Calculated properties

sodium tetrafluoroaurate(III) in I4/mcm / r2SCAN+rVV10 / shear modulus G 23 GPa / Young modulus 58 GPa
MnAsO4·H2O in C2/c / r2SCAN+U / shear modulus G 34 GPa / Young modulus 87 GPa